CC(O)O(ads) → CO2(ads) + C(ads) on Mo(110) by RPBE//rev-vdW-DF2 (remark: not checked against measurements) → ΔE_rxn (species adsorbed separately) -0.41 eV
bare Ru(0001), reaction [C2H5O]* + Hf(NMe2)4 → NMe2* + [C2H5O]Hf(NMe2)3 (Hf(NMe2)4 = tetrakis(dimethylamido)hafnium) at a full inhibitor layer of ethanol (bound by EtOH → C2H5O* + ½ H2; 5.7 per nm²), 1.57 nm² cell by r2SCAN+rVV10 (remark: not checked against measurements; the separated products may be too high) → ΔE_rxn (separated reactants → separated products) 1.16 eV